Simulation summary

r2SCAN predicts that trigonal TaMo15Ga8C8 (#156) has a density of states within about 0.4 eV of the Fermi level of 0.548 states/eV per atom. vdW-DF-C09 predicts that orthorhombic NbCoAl (#38) has a density of states within about 0.4 eV of the Fermi level of 0.972 states/eV per atom. r2SCAN gives the neutral point defect H_i in rhombohedral In3Te (#166) (supercell size: 28 atoms) a density of states within about 0.4 eV of the Fermi level of 0.376 states/eV per atom. PBEsol predicts that Hf substituting for Ti (next to 6 Al and 6 Ti) in TiAl (Pmma) (1 in 16) has a density of states within about 0.4 eV of the Fermi level of 0.974 states/eV per atom. LDA predicts that orthorhombic Hf2NiSi3 (#69) has a density of states within about 0.4 eV of the Fermi level of 0.265 states/eV per atom. r2SCAN gives Cs substituting for Ba in BaPt4Si4 (I4/m) (1 in 4) a density of states within about 0.4 eV of the Fermi level of 0.207 states/eV per atom. mBEEF gives monoclinic LaZrNbN3 (#11) a density of states within about 0.4 eV of the Fermi level of 0.324 states/eV per atom. r2SCAN gives the neutral point defect V_Ti (7-fold site) in tetragonal Ti2Ni2Sn (#136) (supercell size: 40 atoms) a density of states within about 0.4 eV of the Fermi level of 0.606 states/eV per atom. PBEsol gives the neutral point defect H_i in orthorhombic NbWTi2O8 (#35) (supercell size: 24 atoms) a density of states within about 0.4 eV of the Fermi level of 0.464 states/eV per atom. PBEsol gives orthorhombic Mn2Co3Si (#65) a density of states within about 0.4 eV of the Fermi level of 0.569 states/eV per atom, a spin polarisation near the Fermi level of 71.62 % and a largest spin moment on one atom of 2.997 μB. HSE06 predicts that ThNiAl (P31m) has a density of states within about 0.4 eV of the Fermi level of 0.390 states/eV per atom. LDA gives trigonal Hf2Ni3CuAl2 (#156) a density of states within about 0.4 eV of the Fermi level of 0.537 states/eV per atom. OFR2 gives cubic NiRh2S4 (#227) a density of states within about 0.4 eV of the Fermi level of 0.630 states/eV per atom. r²SCAN+D4 predicts that NaCl-type ytterbium arsenide has a density of states within about 0.4 eV of the Fermi level of 5.000 states/eV per atom. optB88-vdW predicts that orthorhombic Ag5In3 (#65) has a density of states within about 0.4 eV of the Fermi level of 0.317 states/eV per atom. PBEsol gives the point defect Cd_In in tetragonal Ca2PdIn (#123) (substituted fraction x = 1/8) a density of states within about 0.4 eV of the Fermi level of 0.521 states/eV per atom.